ωB97M-V//ωB97X-D3(BJ) gives the gas-phase dissociation Sn(OEt)4⁻ → Sn(OEt)3⁻ + OEt (remark: not checked against measurements; a structure keeps a stray imaginary mode) a dissociation energy (T = 0 K) of 1.13 eV. ωB97M-V//ωB97X-D3(BJ) predicts that the gas-phase dissociation Sc(NMe2)2(OH)⁺ → Sc(NMe2)(OH)⁺ + NMe2 (remark: not checked against measurements) has a dissociation energy (T = 0 K) of 2.10 eV. ωB97M-V//ωB97X-D3(BJ) gives the gas-phase dissociation MoO2Cl2(thf)⁺ (in loosely held pieces) → MoOCl2(thf) + O⁺ (thf: tetrahydrofuran) (remark: not checked against measurements; a ground state's spin is unsure) a dissociation energy (T = 0 K) of 9.67 eV. ωB97M-V//ωB97X-D3(BJ) gives the gas-phase dissociation Cu(acac)(NMe3)⁺ → Cu(acac) + NMe3⁺ (acac: acetylacetonato) (remark: not checked against measurements; the double hybrid and the other functionals disagree) a dissociation energy (T = 0 K) of 2.64 eV. ωB97M-V//ωB97X-D3(BJ) predicts that the gas-phase dissociation Pt(CO)3(CNMe)⁻ (in loosely held pieces) → Pt(CO)3⁻ + CNMe (CNMe: methyl isocyanide) (remark: not checked against measurements) has a dissociation energy (T = 0 K) of 0.43 eV. ωB97M-V//ωB97X-D3(BJ) predicts that the gas-phase dissociation PdF(hfac)⁺ → PdF + hfac⁺ (rearranged) (hfac: hexafluoroacetylacetonato) (remark: not checked against measurements) has a dissociation energy (T = 0 K) of 2.75 eV. ωB97M-V//ωB97X-D3(BJ) gives the gas-phase dissociation InCl2(hfac)⁻ → InCl(hfac) + Cl⁻ (hfac: hexafluoroacetylacetonato) (remark: not checked against measurements) a dissociation energy (T = 0 K) of 2.90 eV. ωB97M-V//ωB97X-D3(BJ) gives the gas-phase dissociation Zr(OMe)4(PH3)⁻ → Zr(OMe)3(PH3) + OCH3⁻ (remark: not checked against measurements; the ion is at best metastable) a dissociation energy (T = 0 K) of 2.85 eV.